Computed values

Compound & Space group & Method & Energy of formation [eV per atom] \\
\hline
Ta$_{3}$Co$_{2}$B$_{5}$ & C2/m & PBE & -0.66 \\